Crystal & Space group & System & Method & Volume [A^3/atom] \\
\hline
Pb2LaNbO6 & Pmm2 & - & MACE-MPA-0 (machine-learned potential) & 18.2 \\
cubic ordered Si₀.₅Sn₀.₅ & No. 216 & - & PBEsol & 26.9 \\
MgZnO2 & P3m1 & P3m1 order with 17% unlike pairs & r²SCAN & 11.8 \\
monoclinic ordered W₀.₂₅Mo₀.₇₅Te₂ & No. 6 & biaxial ε∥ = -2%, (001) plane & PBE+D3(BJ) & 23.9 \\